Computed values

r2SCAN+rVV10 gives C18H22N8O2S2 (space group P-1, triclinic) a mean electron effective mass of 3.00 m_e.
r²SCAN predicts that AuPt2Rh (space group P4/mmm, tetragonal) has a sizes of spin moments (with spin-orbit coupling, Rh) of 1.02 μB, a sizes of spin moments (with spin-orbit coupling, Pt) of 0.32 μB and a net spin moment (with spin-orbit coupling) of 1.61 μB per formula unit.
r2SCAN+rVV10 gives NpSrK2Cl8 (space group P2/m, monoclinic) an electron density of states mass of 11 m_e, an effective density of conduction states at 300 K of 8.6e+20 per cm³, a distance to the next conduction band of its spin of 0.00 eV, a distance to the conduction bottom of the other spin of 0.97 eV, a hole mass of 1.7 m_e and a hole density of states mass of 1.7 m_e.
r2SCAN+rVV10 gives BiSb4S8 (space group F-43m, cubic) a states at the Fermi level of 0.72 per eV per atom.